Computed values

Compound	Symmetry	Case	experimental value	Method	Remark	Result
PbHf2W2S6	P4/mmm	-	-	rSCAN	doubtful: it includes the strain energy of another functional's geometry	heat of formation -0.79 eV per atom
B2 YZn	Pm-3m	-	a = 3.558 Å (β' (ordered beta-brass type), single crystal, 4.2 K, X-ray diffraction)	DFT (PBE)	-	lattice constant a 3.578 Å; crystallographic density D_x 5.593 g/cm³; average nearest-neighbor distance 3.099 Å; minimum distance from Zn to its nearest neighbors 3.099 Å; longest Zn–X distance (X = first-shell neighbor) 3.099 Å
Mo2W2Se7Te	P3m1, trigonal	-	-	DFT-LDA	-	electron effective mass 0.61 m_0
zirconium chloride	P2/c, monoclinic	pressure: 2 GPa	-	r²SCAN+D3(BJ)	-	longest Zr–X distance (X = first-shell neighbor) 2.650 Å; volume change -9.696 %
ordered GaAs0.5Sb0.5	R3m, rhombohedral	in the unit cell of In2AsSb	-	DFT (PBEsol)	doubtful	density of electronic states g(E) within roughly 0.2 eV on either side of the Fermi level 0.059 states/eV per atom
YLaSi2O7	C2, monoclinic	in the unit cell of YLuSi2O7	-	DFT (PBE)	-	m_h* (harmonic average over directions) 1.415 m_0
GaSe	-	sheet, +1% uniaxial strain along a shortest lattice vector, other dimensions held	-	r2SCAN meta-GGA	-	calculated band gap 2.36 eV
La2ScAlO6	R-3	+0.8% biaxial strain in the (0001) plane	-	SevenNet-0 (machine-learned potential)	-	average volume per atom 12.4 Å³/atom